DFT results

At the RPBE on rescaled r2SCAN geometries level, a free-standing 0.93 nm diameter [110] nanowire of TiAl (P4/mmm) (indices of the four-atom cell, 12 atoms per repeat, as Al6Ti6) (remark: a lower magnetic state may have been missed) shows a maximum atomic magnetic moment of 1.04 μ_B, a minimum local magnetic moment (negative if antiparallel to the largest) of -1.04 μ_B and a net total of the atom-resolved magnetic moments (12-atom cell) of 0.01 μ_B.
According to r2SCAN, an O atom (bonded to 1 In, 1 Ga and 1 Zn; 3.29 Å from the defect) at an O vacancy holding one H (charge -1; as H on metal; the missing O was bonded to 1 In, 1 Ga and 1 Zn; nearest metals Ga at 1.6 Å, Zn at 1.7 Å, In at 2.5 Å, Zn at 3.2 Å and Ga at 3.2 Å) in amorphous In-Ga-Zn oxide (In:Ga:Zn = 1:2:1) (remark: such values missed their lab check; a learned potential made the glass; metals trap two of the electrons, and in HSE06 such forms are almost never as stable as charge +1) has a ¹⁷O QCC (C_Q) of 5.42 MHz and an asymmetry parameter η of the electric field gradient tensor of 0.18.
According to r2SCAN molecular dynamics, one impact of a neutral 50 eV Ar atom on fluorinated monoclinic HfO2(-111), with 18.3 F per nm², after adding 6.1 HF per nm² (normal incidence, impact line 1.12 Å from a H atom 2.2 Å below the top and 0.58 Å from an O atom 2.9 Å below the top, slab at 0 K, at peak force on the projectile) (remark: the total energy wasn't well conserved; one trajectory, not a mean) has a kinetic energy of the projectile of 6.25 eV.
At the rev-vdW-DF2 level, SiH2Cl2 adsorbed on the CH3-precovered Si-terminated NbSi2(10-12) surface (7.8 CH3/nm²) (1.53 nm² surface supercell) (remark: the surface itself rearranges; it may split as it lands; may include a further rebuilding of the surface) shows a d(Cl–Si) in the adsorbate of 2.06 angstrom and a d(Si–H) in the adsorbate of 1.48 angstrom.